crystal	space group	functional	remark	result
ZnO(11-20) with a ZrTe(10-11) overlayer	-	r2SCAN+rVV10	this method failed a lab check: work of separation	work of separation 2.08 J/m²
Si(100) with a Cu2ZnGeTe4(001) overlayer	-	r2SCAN+rVV10	-	shortest distance across 2.27 Å
P42/mnm RuO2(100) on P63/mmc Co(0001)	-	r2SCAN+rVV10	-	work of separation 3.05 J/m²; shortest distance across 1.90 Å; contact potential 0.704 eV
Zr4Co2In5	P2/m, No. 10	r2SCAN	-	largest atomic moment 1.07 μB; magnetisation 0.00 T; size of the spin polarisation at Fermi level 0.00 %; lead of parallel spins over the best other order -35 meV per magnetic atom